DFT results

Compound	Space group	Method	Volume [Å³ per atom]
monoclinic Na₂AcYTe₄	P2/m	GGA-PBEsol	33.2